| crystal | symmetry | system | experimental value | theory | result |
|---|---|---|---|---|---|
| ZrWO5 | Pm | -1.5% biaxial strain in the (100) plane | - | PBEsol | lattice constant a 3.904 Å; lattice constant b 3.724 Å; lattice constant c 6.457 Å; density 6.330 g/cm³; mean distance to the nearest neighbour 1.881 Å; shortest distance from O to its first shell of neighbours 1.778 Å |
| Ni6GaAl | P4/mmm | -1% (001) biaxial strain | - | PBEsol | lattice constant a 3.488 Å; lattice constant c 7.142 Å; density 8.579 g/cm³; mean distance to the nearest neighbour 2.466 Å; shortest distance from Al to its first shell of neighbours 2.466 Å; longest distance from Al to its first shell of neighbours 2.492 Å |
| fluorite-type platinum dialuminide | - | - | a = 5.922 Å (cubic), density 7.963 g/cm³ (X-ray) | PBEsol | lattice constant a 5.905 Å; density 8.036 g/cm³; mean distance to the nearest neighbour 2.557 Å |
| KScSn2O6 | Pmm2 | +1.5% (010) biaxial strain | - | PBE | lattice constant a 3.502 Å; lattice constant b 7.755 Å; lattice constant c 5.290 Å; density 4.825 g/cm³; mean distance to the nearest neighbour 2.107 Å; shortest distance from Sn to its first shell of neighbours 1.995 Å |
| Ge2SeTe | R-3m | - | - | PBEsol | lattice constant a 4.053 Å; lattice constant c 19.78 Å; density 6.230 g/cm³; mean distance to the nearest neighbour 2.832 Å |
| Mg2Zn2S3Se | P1 | Cm ordered phase, 58% dissimilar pairs | - | r2SCAN | lattice constant a 3.952 Å; lattice constant b 6.844 Å; lattice constant c 6.853 Å; density 3.367 g/cm³; mean distance to the nearest neighbour 2.380 Å |
| CaVPt | Pbcm | - | - | PBE | lattice constant a 5.898 Å; lattice constant b 8.195 Å; lattice constant c 5.172 Å |
| Co2Cu | P-3m1 | - | - | PBEsol | lattice constant a 2.465 Å; lattice constant c 6.108 Å; density 9.376 g/cm³; mean distance to the nearest neighbour 2.412 Å; shortest distance from Co to its first shell of neighbours 2.386 Å; longest distance from Co to its first shell of neighbours 2.534 Å |